Computed values

Q: What does DFT-PBEsol give for BaCu$_2$Sn$_2$ in C2/m (compare: mixture)?
A: The GGA-PBEsol bandgap E$_g$ is 0.00 eV.